Task: estimate the r2SCAN+rVV10 shifted to the HSE06 gap result for InAlS3 (Cmc21).
Answer: refractive index in the long-wavelength limit 2.47, optical permittivity ε_opt 6.12, index of refraction at 589 nm 2.60, optical birefringence (λ → ∞) 0.249, refractive-index anisotropy at 589 nm 0.295 and Abbe number V_d 15

Task: estimate the r2SCAN+rVV10 shifted to the HSE06 gap result for SrYCuTe3 (P21/m).
Answer: refractive index in the long-wavelength limit 2.77, optical permittivity ε_opt 7.65, index of refraction at 589 nm 3.16, optical birefringence (λ → ∞) 0.104, refractive-index anisotropy at 589 nm 0.227 and direct absorption edge (α = 1 μm⁻¹) 1.98 eV

Task: estimate the r2SCAN shifted to the HSE06 gap result for Cu3Ga3SiSe8 (P-4).
Answer: refractive index in the long-wavelength limit 2.74, optical permittivity ε_opt 7.48, index of refraction at 589 nm 3.14, optical birefringence (λ → ∞) 0.022, refractive-index anisotropy at 589 nm 0.044 and direct absorption edge (α = 1 μm⁻¹) 2.02 eV

Q: What does r2SCAN shifted to the HSE06 gap give for Cs2NiFe(CN)6 (cesium nickel hexacyanoferrate(II)) (Fm-3m)?
A: The refractive index in the long-wavelength limit is 1.75, the optical permittivity ε_opt is 3.06, the index of refraction at 589 nm is 1.77, the Abbe number V_d is 48, the direct absorption edge (α = 1 μm⁻¹) is 6.94 eV and the calculated absorption onset energy minus bandgap is 1.64 eV.

Task: estimate the r2SCAN shifted to the HSE06 gap result for Sr2CuAgAs2 (P-6m2).
Answer: refractive index in the long-wavelength limit 3.43, optical permittivity ε_opt 11.8, index of refraction at 589 nm 3.85, optical birefringence (λ → ∞) 0.734, refractive-index anisotropy at 589 nm 0.478 and direct absorption edge (α = 1 μm⁻¹) 0.60 eV

Task: estimate the r2SCAN shifted to the HSE06 gap result for Cu2Mg7O9 (P-1).
Answer: refractive index in the long-wavelength limit 1.82, optical permittivity ε_opt 3.33, index of refraction at 589 nm 1.87, optical birefringence (λ → ∞) 0.208, refractive-index anisotropy at 589 nm 0.260 and Abbe number V_d 23

Q: What does r2SCAN+rVV10 shifted to the HSE06 gap give for CsPrGeI6 (P312)?
A: The refractive index in the long-wavelength limit is 2.09, the optical permittivity ε_opt is 4.36, the index of refraction at 589 nm is 2.22, the optical birefringence (λ → ∞) is 0.046, the refractive-index anisotropy at 589 nm is 0.080 and the Abbe number V_d is 11.

Q: What does r2SCAN+rVV10 shifted to the HSE06 gap give for C15H8F5NO3 (P21)?
A: The refractive index in the long-wavelength limit is 1.72, the optical permittivity ε_opt is 2.95, the index of refraction at 589 nm is 1.76, the optical birefringence (λ → ∞) is 0.332, the refractive-index anisotropy at 589 nm is 0.382 and the Abbe number V_d is 21.

Q: What does r2SCAN shifted to the HSE06 gap give for Sc2Zr2O7 (C2/m)?
A: The refractive index in the long-wavelength limit is 1.91, the optical permittivity ε_opt is 3.64, the index of refraction at 589 nm is 1.94, the optical birefringence (λ → ∞) is 0.043, the refractive-index anisotropy at 589 nm is 0.046 and the Abbe number V_d is 39.

Q: What does r2SCAN+rVV10 shifted to the HSE06 gap give for Na3Np2SbTe6 (C2/m)?
A: The refractive index in the long-wavelength limit is 2.96, the optical permittivity ε_opt is 8.74, the index of refraction at 589 nm is 3.82, the optical birefringence (λ → ∞) is 0.354, the refractive-index anisotropy at 589 nm is 1.261 and the direct absorption edge (α = 1 μm⁻¹) is 1.98 eV.

Q: What does r2SCAN+rVV10 shifted to the HSE06 gap give for Bi14PdBr16 (P-1)?
A: The refractive index in the long-wavelength limit is 2.83, the optical permittivity ε_opt is 8.01, the index of refraction at 589 nm is 3.33, the optical birefringence (λ → ∞) is 0.149, the refractive-index anisotropy at 589 nm is 0.496 and the direct absorption edge (α = 1 μm⁻¹) is 1.67 eV.

Q: What does r2SCAN shifted to the HSE06 gap give for Rb2NaDyF6 (Fm-3m) (remark: 4f levels left out)?
A: The refractive index in the long-wavelength limit is 1.44, the optical permittivity ε_opt is 2.07, the index of refraction at 589 nm is 1.44, the Abbe number V_d is 99, the direct absorption edge (α = 1 μm⁻¹) is 8.90 eV and the calculated absorption onset energy minus bandgap is 0.09 eV.

Task: estimate the r2SCAN+rVV10 shifted to the HSE06 gap result for K2LiPS4 (Fddd).
Answer: refractive index in the long-wavelength limit 1.93, optical permittivity ε_opt 3.72, index of refraction at 589 nm 1.98, optical birefringence (λ → ∞) 0.018, refractive-index anisotropy at 589 nm 0.021 and Abbe number V_d 23

Task: estimate the r2SCAN+U+rVV10 shifted to the HSE06 gap result for FeThCl6 (C2/c).
Answer: refractive index in the long-wavelength limit 1.82, optical permittivity ε_opt 3.31, index of refraction at 589 nm 1.86, optical birefringence (λ → ∞) 0.049, refractive-index anisotropy at 589 nm 0.055 and Abbe number V_d 32

Q: What does r2SCAN shifted to the HSE06 gap give for CsRb2K3F6 (C2/m)?
A: The refractive index in the long-wavelength limit is 1.44, the optical permittivity ε_opt is 2.07, the index of refraction at 589 nm is 1.44, the optical birefringence (λ → ∞) is 0.002, the refractive-index anisotropy at 589 nm is 0.002 and the Abbe number V_d is 90.

Task: estimate the r2SCAN+rVV10 shifted to the HSE06 gap result for LiPbVO4 (P21/m).
Answer: refractive index in the long-wavelength limit 2.12, optical permittivity ε_opt 4.49, index of refraction at 589 nm 2.19, optical birefringence (λ → ∞) 0.067, refractive-index anisotropy at 589 nm 0.079 and Abbe number V_d 21